With HSE06 ΔSCF on r2SCAN+rVV10 geometries, we obtain for a surface O atom (bonded to Si, and to Hf of the adsorbate; 0.4 Å below the adsorbate-free surface's top heavy atom) beside the adsorbed product of the step O-Hf(NEtMe)3* + H → O-Hf(NEtMe)2(NMeCHMe)* + H2 (earlier: Hf(NEtMe)4 binds at O-H and loses NEtMe as HNEtMe) on low-cristobalite SiO<sub>2</sub> (101) facet terminated by single silanols at 4.9/nm² (coverage 0.61 × 10¹⁴ cm⁻²) (remark: its lab check passed, but had no case like this; the product may have lower forms) a core-level O 1s binding energy (from the vacuum level of the adsorbate-free surface, calibrated to one measured line) of 536.28 eV and a core-level O 1s binding-energy shift (relative to the substrate's own line) of -1.67 eV.
With HSE06+D3(BJ)//r2SCAN+rVV10, we obtain for a 4-atom Cu cluster on Si(100)-(2×1), with one OH and one H on each dimer, and every OH on the same side of the row (lowest form found, unreacted with the surface) (remark: the same calculation in r2SCAN+rVV10 missed its lab check; an atom lies within the surface; may include a change of the surface itself; includes the cost of raising sunken adatoms to the surface; rests on an intact structure that is metastable against reacting with the surface) a binding energy per atom against isolated adatoms (positive if bound) of 0.53 eV.
With ωB97M-V//PBE0-D3(BJ), we obtain for the gas-phase reaction SbMe2(OH) → SbMe2 + OH (remark: not checked against measurements) a bond dissociation enthalpy at 298 K of 345.7 kJ/mol, a Gibbs energy of reaction at 298 K and 1 bar of 302 kJ/mol, a Gibbs energy of reaction at 500 K and 1 bar of 272 kJ/mol and a Gibbs energy of reaction at 700 K and 1 bar of 243 kJ/mol.
Calculations on the reaction SiMe3(NMe2) → SiMe3* + NMe2* (SiMe3(NMe2) = (dimethylamino)trimethylsilane) on (0001) face of ruthenium with atomic oxygen adsorbed in one of every four hcp hollows (2×2 periodicity) (10 Pa gas pressure, 1.01 nm² cell) with transition-state theory on rev-vdW-DF2//r2SCAN+rVV10 (remark: this method missed its lab check on sticking probabilities; a higher saddle may lie on the way; with estimated vibrations) yield a log10 of the net rate per site in s⁻¹, ignoring competing reactions (150 °C) of -0.3, a log10 of the net rate per site in s⁻¹, ignoring competing reactions (250 °C) of -0.9, a log10 of the net rate per site in s⁻¹, ignoring competing reactions (350 °C) of -1.2 and a log10 of the net rate per site in s⁻¹, ignoring competing reactions (450 °C) of -1.6.
Calculations on the manganese interstitial in zinc-blende Ge<sub>0.5</sub>Si<sub>0.5</sub> with r2SCAN meta-GGA (remark: a lower state may be missing) yield a unpaired electrons (charge +2) of 5, a unpaired electrons (charge +1) of 4, a unpaired electrons (charge 0) of 3, a local moment on the Mn atom (charge +2, in its PAW sphere) of 3.92 μB, a local moment on the Mn atom (charge +1, in its PAW sphere) of 3.41 μB and a local moment on the Mn atom (charge 0, in its PAW sphere) of 2.95 μB.
Calculations on the hydrogen interstitial next to the hydrogen interstitial in zircon-type ZrSiO<sub>4</sub> (energetically preferred configuration in each charge state) with r2SCAN meta-GGA (remark: not checked against measurements) yield a relaxation volume (charge 0) of 3.5 Å³, a slope of the formation energy with tensile biaxial strain in the (001) plane (charge 0) of -109 meV/% and a slope of the formation energy with tensile strain under uniaxial stress along [100] (charge 0) of -52 meV/%.
Calculations on gaseous HfCl4(SMe2) (name: tetrachloro(dimethyl sulfide)hafnium) with ωB97X-D3(BJ) yield a shortest Hf-Cl distance (center to ligand) of 2.340 Å, a longest Hf-Cl distance (center to ligand) of 2.351 Å, a Hf-S distance of 2.738 Å, a smallest Cl-Hf-Cl angle of 99 degrees, a largest Cl-Hf-Cl angle of 121 degrees and a smallest Cl-Hf-S angle of 79 degrees.
Calculations on gaseous AlMe2(PH3)⁻ (singlet, anion of: dimethyl(phosphine)aluminium) with ωB97X-D3(BJ) yield a Al-C distance (center to ligand) of 2.050 Å, a Al-P distance of 2.578 Å, a C-Al-C angle of 102 degrees, a smallest C-Al-P angle of 96 degrees and a largest C-Al-P angle of 97 degrees.
With scalar-relativistic MP2, we obtain for a free pair of neutral cesium and iridium atoms (different orbitals for different spins, lowest state found) (remark: unlike r2SCAN's) a net number of unpaired spins (2.2 Å apart) of 0.00.
With B3LYP-D4/C-PCM, we obtain for the third intermediate in the aqueous cleavage of the Si-O bond of SiF-O at a corner of the cage Si4O6, whose other corners bear H (a cluster model of SiO2) by acid hydrolysis with H3O⁺ (3 further explicit waters, etchant at 1 mol/L, associative path; at this point: adduct) a Si-O distance (bond to the leaving group) of 1.922 Å.
Calculations on a Si dangling bond (backed by three Si, a model of the Pb1 centre) with added O near the interface of SiO2 on Si(001) (0.7 Å into the Si from interface 2) with r2SCAN meta-GGA (remark: one site in one model; the site was built around H, so may be tight; a lower structure may be missing; not checked against measurements) yield a passivation reaction energy (negative if exothermic) exchanging atoms with O2 molecules (Fermi level at mid-gap of Si) of -2.52 eV and a passivation reaction energy (negative if exothermic) from H2O, releasing H2 (Fermi level at mid-gap of Si) of -0.04 eV.
With LAK on r2SCAN geometries, we obtain for heavily Sn-doped In<sub>2</sub>O<sub>3</sub> (Ia-3) with 3.12% substitution on the In sublattice (9.5×10²⁰ cm⁻³) (periodically repeated neutral dopants, site with 6 O neighbors and point symmetry -3, r2SCAN lattice constants of the pristine host, no SOC) (remark: the same calculation in HSE06 missed its lab check; another form is close in energy, and other methods may prefer it) a computed change in the band gap on doping (between the host-like band edges) of -0.042 eV.
Calculations on Y_Hf–V_O complex at the 180° (010) domain wall in orthorhombic Pca2_1 HfO<sub>2</sub> (wall: locally Pbca with tetragonal pattern reversed and polar layers in register, charge: +1, defect positions: (0, 0, 0) and (-0.25, -0.25, 0.25) in nonpolar parent cell, site: O (CN 3), wall area per complex: 53 Å²) with HSE06 on r2SCAN+rVV10 geometries (remark: not checked against measurements; uncorrected for its images' field, which can attract the wall; the defect changes its form as the wall passes) yield a size of its energy difference between the two domains of 0.001 eV.
Calculations on a nonpolar o-phase (Pbcn) ZrO<sub>2</sub> (111) film with 5 layers of metal ions and vacuum on both sides (indexed in a 5.0 × 5.6 × 5.2 Å basis, double-sided H<sub>2</sub>O adsorption, 4 per side per 48 Å² cell) with one-shot HSE06 on r2SCAN+rVV10 orbitals and geometries (remark: not checked against measurements) yield an energy of the crystal that it was cut from relative to the bulk monoclinic (P21/c) phase of 108.6 meV per cation.
Calculations on *HCOOH → *COOH + *H over Rh(111) with optB88-vdW//rev-vdW-DF2 (remark: the same calculation in rev-vdW-DF2 missed its lab check; the saddle is mainly another motion than the bond's breaking) yield an activation barrier from the adsorbed reactant of 0.49 eV and an energy of the transition state relative to the gas-phase reactant of -0.28 eV.
With r2SCAN-D4//ωB97X-D3(BJ), we obtain for the gas-phase silylation Ti(N(CH3)2)2Cl2 + SiH4 → Ti(N(CH3)2)(SiH3)Cl2 + HN(CH3)2 (remark: not checked against measurements) a reaction enthalpy at 298 K of 122.5 kJ/mol.